DFT results

SrCa2BiN (P4/mmm) by r2SCAN+rVV10 → volume 24.8 Å3/atom
AuMnCr<sub>2</sub>N (#25) by r2SCAN → ΔE<sub>f</sub> -0.47 eV per atom
Ga<sub>6</sub>Rh (#15) by r2SCAN → lightness (L*) 86, CIELAB a* (+ red, − green) 0.00, color parameter b* 1, chroma in the CIE L*a*b* colour space 1
SnHfS<sub>4</sub> (#10) by r2SCAN+rVV10 → rigidity modulus 22.2 GPa, E 55.2 GPa, Poisson ratio (ν) 0.24, density 5.14 g cm⁻³, bulk modulus B 26.4 GPa, elastic anisotropy index Aᵁ 4.9
Cu<sub>6</sub>YLa<sub>5</sub> (#71) by r2SCAN → Y–Cu nearest-neighbor distance 2.98 Å, La–Cu nearest-neighbor distance 3.07 Å
Sc4Pt3 (R-3m) by r2SCAN → average QTAIM charge of Sc 1.63 e, average QTAIM charge of Pt -2.17 e
BiAuPd<sub>2</sub> (#123) by r2SCAN → imaginary part of the interband dielectric function at 0.5 eV 43, imaginary part of the interband dielectric function at 0.75 eV 32, imaginary part of the interband dielectric function at 1 eV 35, imaginary part of the interband dielectric function at 1.25 eV 35, imaginary part of the interband dielectric function at 1.5 eV 30, imaginary part of the interband dielectric function at 2 eV 24
Sn<sub>3</sub>AlPd<sub>12</sub> (#123) by r2SCAN → ħω_p 3.05 eV, root-mean-square Fermi velocity 3.06 ×10⁵ m/s, product of resistivity and mean free path 19.5 ×10⁻¹⁶ Ω m², ħω_p,min 2.74 eV, maximum plasma frequency 3.20 eV, ρλ along the most favorable axis 18.5 ×10⁻¹⁶ Ω m²
LaSbO<sub>4</sub> (#88) by r2SCAN → calculated minimum direct energy gap 3.51 eV, calculated band-gap energy (incl. SOC) 3.49 eV
Tl<sub>2</sub>NaRbI<sub>4</sub> (#10) by r2SCAN+rVV10 → abs(C<sub>Q</sub>) for Na 0.217 MHz, highest Na NQR frequency 0.113 MHz
Hf<sub>2</sub>YLiN<sub>4</sub> (#63) by r2SCAN → electron effective mass along a 0.24 m₀, m<sub>e</sub>* along c 0.65 m₀, electron effective mass along b 0.74 m₀
La3Au4Al2 (C2/m) by r2SCAN → lightness (L*) 79, CIELAB a* (+ red, − green) 0.00, color parameter b* 6, chroma in the CIE L*a*b* colour space 6